DFT results

- Zr$_3$PdSi$_3$ [C2/m, #12]: N12 density of states within about 0.4 eV of the Fermi energy 0.466 states/eV per atom
- MnGe [Pm-3m, #221], with the lattice vectors of MnSi: r2SCAN mean distance to the closest neighbouring atom 2.396 Å, average of the 8 shortest interatomic distances from the Ge site 2.396 Å
- ZrHfSi [I4/mmm], on the lattice of ZrTiSi: PBEsol density of states within about 0.2 eV of the Fermi energy 0.482 states/eV per atom, Hill-averaged shear modulus G$_H$ 86.96 GPa, Hill-averaged Young's modulus 227.1 GPa, stiffness matrix element C11 262.7 GPa, stiffness matrix element C12 205.3 GPa, stiffness matrix element C13 106.3 GPa
- AgPdNiGa [Pmmm, #47]: PBEsol (remark: doubtful: it relaxed to a cell whose proportions differ from the given one's by over 8%) transverse acoustic velocity v$_T$ in polycrystalline form 2.478 km s⁻¹, Debye temperature from elastic constants 345.0 K
- CsHgZn$_3$As$_3$ [Pmm2, #25]: r2SCAN volume per atom 24.7 Å³ per atom
- AuGeSb [F-43m, #216]: AM05 density of states within about 0.2 eV of the Fermi energy 0.280 states/eV per atom, mean magnitude of the group velocity on the Fermi surface 7.695 10⁵ m/s
- Ba2SrS3 [P-3m1]: r2SCAN+D3(BJ) (remark: doubtful: it includes the strain energy of another functional's geometry) enthalpy of formation -2.51 eV/atom
- CsCuF$_6$ [R-3, #148], +0.5% equibiaxial strain in (10-10): PBEsol+SOC calculated smallest valence-to-conduction band gap at the same k-point 0.948 eV
- C$_5$H$_5$FIN [P2$_1$/m, #11]: rVV10 lowest optical-branch frequency at the BZ center (negative for an imaginary mode) 32.23 cm^-1
- Ba$_4$Hf$_3$O$_{10}$ [I4/mmm, #139]: LAK (remark: doubtful: it includes the strain energy of another functional's geometry) enthalpy of formation -3.66 eV/atom
- Mg$_4$Be$_3$S$_6$Se [R3m, #160]: r2SCAN enthalpy of formation -1.31 eV/atom
- CaCO3 [Pmmn], on the lattice of SrCO3: HSE06 calculated band-gap energy 6.05 eV
- CH3N3O2Se [P-1]: HSE06+D3(BJ) calculated band-gap energy 4.92 eV
- HfVRuNi [P4mm], on the lattice of HfTiRuNi: TASK (remark: doubtful) density of states within about 0.2 eV of the Fermi energy 0.712 states/eV per atom, mean magnitude of the group velocity on the Fermi surface 2.821 10⁵ m/s, DOS spin polarization near E$_F$ 17.56 %, maximum spin magnetic moment on a single atom 1.877 μ_B
- fergusonite GdNbO$_4$, +1% equibiaxial strain in (001): SevenNet-0 (machine-learned potential) volume per atom 13.3 Å³ per atom
- Fe$_3$Ni [Cmmm, #65]: PBEsol mean magnitude of the group velocity on the Fermi surface 2.833 10⁵ m/s, DOS spin polarization near E$_F$ -6.31 %, Hill-averaged shear modulus G$_H$ 61.66 GPa, Hill-averaged Young's modulus 166.6 GPa, maximum spin magnetic moment on a single atom 2.360 μ_B, ΔE relative to R-3m -12.43 meV atom⁻¹
- BaAgAl$_3$ [I4mm, #107]: HSE06 (remark: without LO-TO splitting) highest-frequency Γ mode without LO–TO splitting 291 cm^-1
- Ag$_2$Au$_5$ [R-3m, #166]: r2SCAN enthalpy of formation -0.04 eV/atom
- CrAuTe$_4$ [P2/m, #10]: HSE06 calculated band-gap energy 0.00 eV
- Ba$_3$RuO$_5$ [Immm, #71]: PBEsol density of states within about 0.2 eV of the Fermi energy 0.395 states/eV per atom, DOS spin polarization near E$_F$ -33.23 %, maximum spin magnetic moment on a single atom 0.399 μ_B
- Mn3Pd [P-4m2]: LDA net magnetization 0.00 μB/atom
- Ti$_4$PbC$_2$Se [P-6m2, #187]: PET-OMat-S (machine-learned potential) bulk elastic modulus 133 GPa
- ScAuV$_2$O$_7$ [C2, #5]: PBEsol volume per atom 13.6 Å³ per atom
- Co$_3$NiGe$_4$ [C2/m, #12]: PBEsol enthalpy of formation -0.30 eV/atom